Within r2SCAN, cleavage on the (100) plane of RuTi (Pm-3m) (cut between atomic planes 1.53 Å apart, with Ti outermost on one side and Ru on the other) (remark: r2SCAN probably overstates the clean faces' magnetism) is found to have a maximum local magnetic moment at a rigid opening of 1.9 Å of 0.47 Bohr magnetons, a maximum local magnetic moment at a rigid opening of 2.6 Å of 0.61 Bohr magnetons, a maximum local magnetic moment at a rigid opening of 3.6 Å of 0.72 Bohr magnetons and a largest local moment μ$_{max}$ in the unrelaxed, widely separated halves of 0.76 Bohr magnetons. Cleavage through a sheet of interstitial F in the (0001) plane of Co (P63/mmc) (4.78 F per nm² or 1 per 4 primitive cells of the plane, neutral cell, cut between atomic planes 1.98 Å apart) was studied in PBEsol, where its maximum local magnetic moment at a rigid opening of 2.2 Å equals 1.81 Bohr magnetons and its largest local moment μ$_{max}$ in the unrelaxed, widely separated halves equals 1.81 Bohr magnetons. Within RPBE on rescaled r²SCAN geometries, a free-standing 1.13 nm thick (11-20) film of MoP (P-6m2) (7 atomic layers, with 5.6 O atoms/nm² adsorbed in an ordered layer on the top face) (remark: functionals differ widely on its moments) is found to have a largest atomic moment, m$_{max}$ of 0.00 Bohr magnetons. Cleavage on the (100) plane of AlP (F-43m) (cut between atomic planes 1.37 Å apart, with Al outermost on one side and P on the other) was studied in r2SCAN (remark: may depend on the slab's thickness), where its largest local moment μ$_{max}$ in the unrelaxed, widely separated halves equals 0.18 Bohr magnetons.